Ni₂TiHf₂ [No. 12], palladium-for-nickel substitution (PdNi), site fraction 1/14 / GAM (remark: doubtful: the cells may differ in a second way, such as a distortion that only some of them made, so their differences needn't come from the stated change) / DOS within ~0.4 eV of EF 1.153 states/eV per atom
AlRh₃Ca₂Si₄ [No. 115], neutral silicon monovacancy (VSi) (site 1 of 3), supercell of 30 atoms / WC / DOS within ~0.4 eV of EF 0.498 states/eV per atom